Al2O3-Sc2O3 glass (41 mol% Sc2O3, balance Al2O3) by DFT-r2SCAN (remark: a learned potential made the glass) -> εs 13.1
GeO2-WO3-TiO2-Bi2O3 glass (21.6 mol% WO3, 9.3 mol% TiO2 and 3.1 mol% Bi2O3, balance GeO2) by DFT-r2SCAN (remark: a learned potential made the glass) -> εs 7.53
Si0.92La0.08O0.52N0.96 glass by DFT-r2SCAN (remark: a learned potential made the glass) -> εs 8.85
Hf0.87Zr0.13O1.83N0.12 glass by DFT-r2SCAN (remark: a learned potential made the glass) -> εs 20.0
amorphous Al75Sc15Hf10 oxide by DFT-r2SCAN (remark: a learned potential made the glass) -> εs 10.7
Sn0.53In0.32Ga0.15O1.765 glass by DFT-r2SCAN (remark: a learned potential made the glass) -> εs 14.3
SiO2-MgO-GeO2 glass (21 mol% MgO and 5 mol% GeO2, balance SiO2) by DFT-r2SCAN (remark: a learned potential made the glass) -> εs 5.09
amorphous Nb38Te62 oxide by DFT-r2SCAN (remark: a learned potential made the glass) -> εs 22.3
Si0.53Mg0.25La0.22O1.05N0.39 glass by DFT-r2SCAN (remark: a learned potential made the glass) -> εs 11.7
amorphous Ge5Se75Te20 by DFT-r2SCAN (remark: a learned potential made the glass) -> εs 13.9
SnO2-In2O3-GeO2 glass (25.6 mol% GeO2 and 22 mol% In2O3, balance SnO2) by DFT-r2SCAN (remark: a learned potential made the glass) -> εs 15.0
S52Ge48 glass by DFT-r2SCAN (remark: a learned potential made the glass) -> εs 17.6